RPBE//PBE0-D3(BJ) gives the gas-phase reaction Ru3(CO)12 → Ru3(CO)11 + CO (remark: the same calculation in ωB97M-V missed its lab check) a ΔH$_{rxn}$ at 298 K of 105.3 kJ mol⁻¹.
GGA-PBEsol predicts that L10 CdPt (remark: not checked against measurements) has a G/A (ballistic) across (001) of 0.800 ×10¹⁵ S/m², a G/A (ballistic) across (100) of 0.678 ×10¹⁵ S/m², a G/A (ballistic) across (110) of 0.621 ×10¹⁵ S/m², a G/A (ballistic) across (101) of 0.691 ×10¹⁵ S/m², a G/A (ballistic) across (111) of 0.664 ×10¹⁵ S/m² and an orientation-averaged ballistic conductance per unit area of 0.690 ×10¹⁵ S/m².
r²SCAN ΔSCF predicts that a Zn atom (neighbours O at 1.91, 1.94 and 2.05 Å; nearest metal Zn at 2.74 Å; 3.91 Å from the defect) at interstitial H (charge +1; as a hydroxyl; nearest metals Zn at 2.3 Å, Zn at 2.4 Å, Zn at 2.5 Å, Zn at 2.6 Å and Zn at 2.7 Å) in amorphous In-Zn-O with In:Zn = 1:3 (remark: not checked against measurements; a learned potential made the glass; without the cell's charged background, about 0.2 eV higher per unit of positive charge) has a XPS chemical shift ΔE$_b$ of the Zn 2p level relative to its mean in the defect-free film of 0.96 eV.
r²SCAN predicts that a missing Ge atom (v$_{\mathrm{Ge}}$) in α-quartz germanium dioxide in P3$_1$21 (in its lowest form at each charge) (remark: depends on the cell's size; not checked against measurements) has a relaxation volume of the defect with charge 0 of -4.9 Å^3, a slope of the defect formation energy versus biaxial strain in the (001) plane (tensile positive) for charge state 0 of -94 meV/%, a dE_f/dε for uniaxial stress ∥ [100] (ε > 0 in tension, q = 0, min. over orientations) of -80 meV/% and a maximum ∂E$_{form}$/∂ε over orientations, uniaxial tension along [100] with lateral relaxation, charge state 0 of 18 meV/%.
r²SCAN+rVV10 on rescaled rev-vdW-DF2 geometries predicts that substitutional In at a top-layer Si site of the Si-terminated tetragonal WSi$_2$(112) surface (remark: the same calculation in rev-vdW-DF2 missed its lab check on pure metals) has a substitutional incorporation energy (In source: gaseous InH$_3$ minus 3/2 H$_2$, Si sink: crystalline Si) of -2.21 eV and an E$_{seg}$ (vs. equivalent site 4.4 Å deep, negative when this site is preferred) of -2.54 eV.
B2GP-PLYP-D3(BJ)//ωB97X-D3(BJ) predicts that gaseous CH2FCH2F (name: 1,2-difluoroethane) (remark: not checked against measurements; the ion is at best metastable; a dipole-bound anion wouldn't show in this basis) has an AEA to a weakly bound anionic complex of fragments of -0.64 eV.
r²SCAN gives an extra Sb atom in organosilicate glass (SiCOH) with two methyl groups to three Si (charge -1, mean over cells' lowest sites) (remark: this method missed its lab check; the glass is a bond-switching model) a NN distance around Sb of 2.21 Å.
HSE06 (partly with r²SCAN force constants) + T-matrix and Boltzmann transport gives vanadium on a lattice site in diamond cubic silicon (charge -1, 2 unpaired electrons, no free-carrier scattering, 1e20 defects/cm³) (remark: the same calculation in r2SCAN missed its lab check on dopants that give free carriers; leaves out scattering by the defect's spin or reorientation; from a small supercell, whose images affect the defect strongly) a κ$_L$ (300 K, boundary MFP 20 nm) of 12.9 W/m-K, a κ$_L$ (300 K, boundary MFP 100 nm) of 24.8 W/m-K and a κ$_L$ (300 K, boundary MFP 1000 nm) of 41.5 W/m-K.
r²SCAN-D4//PBE0-D3(BJ) gives the gas-phase reaction SiH2Br2 → SiHBr + HBr a heat of reaction at 298 K (ΔH, negative if exothermic) of 284.7 kJ mol⁻¹.
a mean-field microkinetic model on rev-vdW-DF2 (worse than guessing on published processes) gives thermal ALD of Ru on Ru(10-11) from Ru(tmm)(CO)3, then H2O (doses: 10 Pa for 2 s then 100 Pa for 10 s, with 5 s purges, tmm: trimethylenemethane) (remark: this model missed its lab check; the model has no sink for the precursor's carbon, so any that stays limits growth; self-limited growth) a net Ru atom uptake per ALD cycle at 300 °C of 3.8 atoms/nm² and a net Ru atom uptake per ALD cycle at 400 °C of 4.1 atoms/nm².
ωB97M(2)//PBE0-D3(BJ) gives the gas-phase reaction MgCl(OEt) → MgCl + OEt (remark: not checked against measurements) a BDE at 298 K of 380.0 kJ mol⁻¹.
r²SCAN on r²SCAN+rVV10 geometries gives a surface O atom (bonded to 5 Al; 2.1 Å below the adsorbate-free surface's top heavy atom; one of 3 alike) beside reacted SiMeCl3 (split into CH3Cl2Si (on Al and O) and Cl (on Al)) on clean α-Al$_2$O$_3$(0001) surface (coverage 0.73 per nm²) (remark: other products may be lower) a Bader charge on O in the ground state of -1.70 e, a QTAIM charge of O in the presence of the core hole, including the hole's charge of -0.99 e and a spread of initial-state O 1s binding-energy shifts over like sites (maximum minus minimum) of 0.28 eV.
LAK on r²SCAN geometries predicts that an O atom (bonded to 1 In, 1 Ga and 1 Zn; 2.14 Å from the defect) at interstitial H (charge +1; as a hydroxyl; nearest metals In at 2.8 Å, Zn at 2.9 Å, In at 3.0 Å, Zn at 3.0 Å and In at 3.1 Å) in InGaZnO$_4$ in a low-density amorphous state at 5.24 g/cm³ (remark: such values missed their lab check; a learned potential made the glass; includes a lasting rearrangement of the glass) has a ¹⁷O quadrupole coupling constant (C_Q) of 4.44 MHz.
transition-state theory on optB88-vdW//r²SCAN+rVV10 predicts that the reaction N-H* + MoCl5 → N-MoCl4* + HCl at a full inhibitor layer of acetic acid (bound by AcOH + NH2* → C2H3O2* + NH3; 4.3 per nm²) on amorphous Si$_3$N$_4$ with surface densities of 4.3 NH$_2$ and 4.3 NH per nm² (1.16 nm² cell, gas at 10 Pa) (remark: not checked against measurements; a higher saddle may lie on the way; from a constrained structure, not a true saddle; its edge-sharing tetrahedra may be unusually reactive; one patch of a glass that a learned potential made; the by-product is still bonded; the slab has a lower form; with estimated vibrations) has a common logarithm of the net per-site reaction rate in s⁻¹ at 250 °C, competition from other reactions ignored of 1.6, a common logarithm of the net per-site reaction rate in s⁻¹ at 400 °C, competition from other reactions ignored of 0.8 and a common logarithm of the net per-site reaction rate in s⁻¹ at 550 °C, competition from other reactions ignored of 0.3.
a mean-field microkinetic model on r²SCAN+rVV10//rev-vdW-DF2 (worse than guessing on published processes) gives three-reactant thermal ALD of rhodium on the Rh(111) facet, with a Rh(CH$_2$CHCH$_2$)(CO)$_2$ dose, then a CH$_3$CH$_2$I dose, then a H$_2$ dose (doses: 10 Pa for 2 s then 100 Pa for 10 s then 100 Pa for 10 s, with 5 s purges) (remark: this model missed its lab check; the model has no sink for the precursor's carbon, so any that stays limits growth; the slab's lower magnetic state isn't used; self-limited growth) a net Rh atom uptake per ALD cycle at 200 °C of 4.2 atoms/nm².
HISS predicts that O interstitial near the amorphous HfO$_2$/amorphous InGaZn$_4$O$_7$ interface (3.1 Å into the amorphous InGaZn4O7 from interface 1, bonded to 1 Ga + 1 In + 2 Zn at charge 0, bonded to 1 Ga + 1 In + 2 Zn at charge -2) (remark: one site in one model; a metastable level in HSE06; includes a wider rearrangement of the stack; the same calculation in HSE06 missed its lab check) has an E$_t$ − E$_v$ (-1/-2), a-InGaZn$_4$O$_7$ of 2.11 eV.
r²SCAN+rVV10 predicts that a free-standing HfO$_2$ slab (parent phase: monoclinic P21/c, orientation: (001), cation layers: 2) (with 2 H2O taken up on each face per 26 Å² cell) (remark: not checked against measurements) has a surface stress σ$_s$ parallel to the 5.09 Å side of the cell (+ tensile, − compressive) of 0.26 N/m, a surface stress perpendicular to the 5.09 Å cell edge (tensile positive) of 1.28 N/m and an absolute value of the shear surface stress τ$_{xy}$ with x parallel to the 5.09 Å lattice vector of 0.51 N/m.
ωB97M-V//ωB97X-D3(BJ) gives the gas-phase dissociation PEt⁺ → P + C2H5⁺ (remark: not checked against measurements) a ΔE of dissociation at 0 K of 2.67 eV.
ωB97M-V with measured sublimation enthalpies and rev-vdW-DF2's formation energy of the solid gives the reaction Ni(iPr-amd)2(g) + 2 SiH4(g) → NiSi2(s) + 2 CH3CH(CH3)NCHCH3(g) + 2/3 CH3CHCH2(g) + 2 CH3CN(g) + 5 H2(g) (iPr-amd: N,N'-diisopropylacetamidinate) (remark: this method missed its lab check) an enthalpy of reaction at 298 K of 0.68 eV.
rev-vdW-DF2 predicts that antiparallel bilayer SnS$_2$ with AbC AcB stacking (at +2% biaxial strain, sites lettered from the bottom, anions in capitals) (remark: not checked against measurements; sensitive to the choice of valence shells) has a vdW gap d$_{vdW}$ (atomic plane to atomic plane) of 2.878 Å.
PBEsol + Landauer transport predicts that the Zn-containing Σ = 17 (530)[001] symmetrical tilt boundary in BCC Mo (substituting for Mo, 3.46 solute atoms per nm²) (remark: the same calculation in r2SCAN missed its lab check on pure metals' clean boundaries; may not be converged) has a ΔRA relative to the clean boundary of 0.025 fΩ m², a specific resistance of 0.836 fΩ m², a mean reflection coefficient for electrons of 50.8 % and a ballistic Landauer conductance per unit area of 0.6083 ×10¹⁵ S/m².
HSE06 ΔSCF gives an O atom (bonded to 1 C at 1.48 Å and 1 Si at 1.69 Å with an angle of 120°; 5.1 Å from the defect's centre; 0.6 Å into the amorphous SiO2 from the interface at the C face (000-1) of 4H-SiC) at an O vacancy (charge 0; 1.7 Å into the amorphous SiO2 from the interface at the C face (000-1) of 4H-SiC) in a stack of SiO$_2$ on 4H-SiC(0001) and (000-1) (remark: atoms' shifts narrowly missed their lab check; one small model of the interface) a ΔBE(O 1s) vs. the interior mean of defect-free amorphous SiO$_2$ of -0.57 eV.
RPBE//rev-vdW-DF2 gives the reaction Ti(CH3CH(CH3)O)(NH)* → Ti(CH3CH(CH3)O)N* + H* on N/Ti-terminated TiN(100) (remark: this method puts whole depositions too far uphill) a surface reaction energy ΔE, each adsorbate in its own cell of 0.95 eV.
r²SCAN with semicore states predicts that an O atom (bonded to 2 Ga and 2 Zn at 1.90 to 2.20 Å) in a-In–Ga–Zn–O with cation ratio In:Ga:Zn = 1:3:6 (defect-free, quenched sample 2) (remark: such values missed their lab check; a learned potential made the glass) has a ¹⁷O quadrupole coupling constant (C_Q) of 3.18 MHz.
transition-state theory on rev-vdW-DF2//r²SCAN+rVV10 gives the reaction O-H* + HfCl4 → O-HfCl3* + HCl at a full inhibitor layer of acetic acid (bound by AcOH + OH* → C2H3O2* + H2O; 4.1 per nm²), less one molecule per cell, on amorphous MoO$_3$, OH coverage 4.1 nm⁻² (native MoOx model) (1.46 nm² cell, gas at 10 Pa) (remark: not checked against measurements; a structure isn't fully relaxed; from a constrained structure, not a true saddle; one patch of a glass that a learned potential made; the reference layer relaxed to a lower form; the true top may be higher; with estimated vibrations) an Arrhenius activation energy E$_a$ with the adsorbed state as initial state, T = 250 °C of 0.29 eV, a decadic logarithm of the rate coefficient in s⁻¹ for reaction out of the adsorbed state at 250 °C of 10.3 and a decadic logarithm of the reaction probability per incident molecule at 250 °C of -0.1.
ωB97M-V//ωB97X-D3(BJ) predicts that the gas-phase dissociation BOF⁻ → BO⁻ + F (remark: not checked against measurements; the ion is at best metastable) has a ΔE of dissociation at 0 K of 4.23 eV.
optB88-vdW//rev-vdW-DF2 gives IrO(CH$_2$CHCH$_2$)* → Ir(CH$_2$CHCH$_2$)* + O* on Ir(211) (remark: the same calculation in rev-vdW-DF2 missed its lab check; the barrier may be too low, as DFT didn't follow the whole path) an E$_a$ from the adsorbed reactant of 0.35 eV.
ωB97X-D3(BJ) predicts that the gas-phase insertion SiH(CH3)3 + SiH2 → CH3SiH2SiH(CH3)CH3 has a Hirshfeld charge on the less positive Si at the reaction site in the product of 0.21 e and a Hirshfeld charge on the more positive Si at the reaction site in the product of 0.26 e.
r²SCAN-D4//ωB97X-D3(BJ) gives the gas-phase dissociation In(O2CH)3 → In(O2CH)2 + O2CH (remark: not checked against measurements) a bond strength (BDE, 0 K) of 3.84 eV.
ωB97X-D3(BJ) gives gaseous C2F5⁻ (singlet, anion of: pentafluoroethyl radical) a lowest Hirshfeld (stockholder) charge at any one fluorine centre of -0.21 e, a Hirshfeld charge of the most positive fluorine atom of -0.13 e, a lowest Hirshfeld (stockholder) charge at any one carbon centre of -0.28 e and a Hirshfeld charge of the most positive carbon atom of 0.11 e.
rev-vdW-DF2//r²SCAN+rVV10 predicts that the reaction Hf(OiPr)4 → C12H27HfO4* + H* (by C-H scission; Hf(OiPr)4 = tetraisopropoxohafnium) at a full inhibitor layer of butanethiol (bound by BuSH → C4H9S* + ½ H2; 6.1 per nm²), less one molecule per cell, on bare Cu(111) surface (1.48 nm² cell) (remark: not checked against measurements; a surface atom is drawn up, over an unknown barrier) has a reaction energy from the separated reactants to the adsorbed products of 0.83 eV.
LDA on r²SCAN+rVV10 geometries predicts that the 6-cation-layer free-standing (0001) slab of hexagonal wurtzite AlN (P63mc) (2×2 cell, with 3 × (F⁻ added on the positive face and H⁺ added on the negative face) per 33 Å² cell) (remark: not checked against measurements; sensitive to the arrangement of H) has a difference in vacuum energy level, positively poled face minus negatively poled face of 5.31 eV.